| compound | case | theory | remark | q (E$_{VBM}$ ≤ E$_F$ ≤ E$_{CBM}$, Si$_{0.25}$Ge$_{0.75}$) [e] |
|---|---|---|---|---|
| a Ge dangling bond (backed by two Si and one Ge) with added H near the interface of SiO2 on relaxed Si0.25Ge0.75(001) | 0.9 Å into the Si0.25Ge0.75 from interface 1 | HSE06 | one site in one model; shallow levels aren't counted; a lower structure may be missing | 0.00 |